Task: estimate the r2SCAN result for a (110)-oriented surface of cubic Mg1 Te4 Zn3 in P-43m.
Answer: specific surface energy 0.32 J/m2

Q: What does r2SCAN give for a (210)-oriented surface of tetragonal Ca2 Hf1 O4 in P4_122 (remark: perhaps lowered by a distortion)?
A: The specific surface energy is 1.18 J/m2.

Task: estimate the r2SCAN+rVV10 result for a (101)-oriented surface of monoclinic Ga1 I3 In1 in P2_1/c.
Answer: specific surface energy 0.14 J/m2

Task: estimate the r2SCAN result for a (110)-oriented surface of tetragonal Al1 K1 Se2 in I4/mcm.
Answer: specific surface energy 0.20 J/m2

Task: estimate the r2SCAN result for a (110)-oriented surface of monoclinic Cu8 Hf1 O24 Ta7 in P2.
Answer: specific surface energy 0.70 J/m2

As measured, SiO2 (phase not stated) has a mean surface energy of 0.287 J/m².
Task: estimate the r2SCAN result for a (10-1)-oriented surface of moganite (silicon(IV) oxide) in C2/c.
Answer: specific surface energy 1.66 J/m2

Task: estimate the r2SCAN result for a (116)-oriented surface of tetragonal TiSi2 (titanium disilicide) in I4_1/amd.
Answer: specific surface energy 1.63 J/m2

Q: What does r2SCAN give for a (100)-oriented surface of tetragonal Ba2 Ge2 O1 S6 Zn1 in P-42_1m?
A: The specific surface energy is 0.56 J/m2.

Q: What does r2SCAN give for a (100)-oriented surface of monoclinic Nb1 O10 V3 in P2_1?
A: The specific surface energy is 0.55 J/m2.

Task: estimate the PBEsol result for the (0001) surface of TaNi2Be in P63/mmc (no spin).
Answer: specific surface energy 2.90 J/m2

Q: What does r2SCAN give for the (100) surface of Ta2VO6 in I41/amd?
A: The specific surface energy is 1.07 J/m2.

Q: What does r2SCAN give for a (021)-oriented surface of orthorhombic K2 Se5 Th2 in Cmc2_1?
A: The specific surface energy is 0.45 J/m2.

Task: estimate the r2SCAN result for a (110)-oriented surface of cubic Cu1 Ni2 S4 in Fd-3m.
Answer: specific surface energy 0.71 J/m2

Q: What does r2SCAN give for a (102)-oriented surface of chalcopyrite copper gallium ditelluride?
A: The specific surface energy is 0.40 J/m2.

Task: estimate the r2SCAN result for the (112) surface of orthorhombic LaGaO3 in Pnma.
Answer: specific surface energy 1.24 J/m2

Q: What does r2SCAN give for a (142)-oriented surface of orthorhombic Co8 Cu3 Si8 Ti3 V5 in Pmm2 (no spin) (remark: may be polar)?
A: The specific surface energy is 2.40 J/m2.

Q: What does r2SCAN give for a (010)-oriented surface of orthorhombic Ir1 O4 Pt1 in Cmmm?
A: The specific surface energy is 1.24 J/m2.

Q: What does r2SCAN give for a (110)-oriented surface of monoclinic Cs2 Se2 Sn1 Te1 in C2/m?
A: The specific surface energy is 0.14 J/m2.

Q: What does r2SCAN+rVV10 give for a (110)-oriented surface of orthorhombic C3 Ge1 Si2 in Cmc2_1?
A: The specific surface energy is 2.86 J/m2.

Q: What does r2SCAN give for a (10-11)-oriented surface of trigonal Ca1 Cr6 O36 Te13 in P3?
A: The specific surface energy is 0.42 J/m2.

Q: What does r2SCAN give for a (110)-oriented surface of tetragonal La1 Sr2 Te3 in I4/mmm?
A: The specific surface energy is 0.37 J/m2.

Q: What does r2SCAN give for the (10-17) surface of Cd4TaNb3O14 in R-3m?
A: The specific surface energy is 1.30 J/m2.

Q: What does r2SCAN give for the (201) surface of Cu12Sb3AsS16 in Amm2?
A: The specific surface energy is 0.33 J/m2.

Task: estimate the r2SCAN result for a (10-10)-oriented surface of hexagonal B1 Be4 C3 N1 Si3 in P6_3mc.
Answer: specific surface energy 1.98 J/m2

Q: What does r2SCAN+rVV10 give for a (11-26)-oriented surface of rhombohedral Ag3 In1 S6 Sb2 in R3 (remark: perhaps lowered by a distortion)?
A: The specific surface energy is 0.40 J/m2.

Task: estimate the r2SCAN result for a (101)-oriented surface of tetragonal Ag2 F5 H4 I4 Rb3 in P-42m.
Answer: specific surface energy 0.15 J/m2

Q: What does PBEsol give for a (131)-oriented surface of orthorhombic B4 Be1 W4 in Cmcm?
A: The specific surface energy is 2.65 J/m2.

Q: What does r2SCAN+rVV10 give for a (201)-oriented surface of monoclinic Bi2 Cs4 O5 in C2/m?
A: The specific surface energy is 0.23 J/m2.

Q: What does r2SCAN give for a (10-1)-oriented surface of monoclinic C5 Hf3 O1 Ti3 in Cm?
A: The specific surface energy is 1.71 J/m2.

Task: estimate the PBEsol result for a (001)-oriented surface of monoclinic N5 Na1 Ta2 Ti2 in C2/m.
Answer: specific surface energy 1.34 J/m2

Task: estimate the r2SCAN+rVV10 result for a (31-2)-oriented surface of monoclinic La4 Lu1 N4 O1 in C2/m.
Answer: specific surface energy 1.02 J/m2

Task: estimate the r2SCAN+rVV10 result for a (0001)-oriented surface of trigonal C2 Zr3 in P-3m1.
Answer: specific surface energy 1.52 J/m2